First-principles data

1. rhombohedral Zn3S2Se (No. 160): HSE06 formation energy from the elements -0.9 eV atom⁻¹
2. PbHgSSe (P63mc), at 1 GPa: RS-DDH computed Eg 1.1 eV
3. YZr2Al6 (P6/mmm): HSE06 bulk elastic modulus 103 GPa
4. cubic In4SbN3 (No. 215): PET-OMAD-S (machine-learned potential) cell volume per atom 19 Å3/atom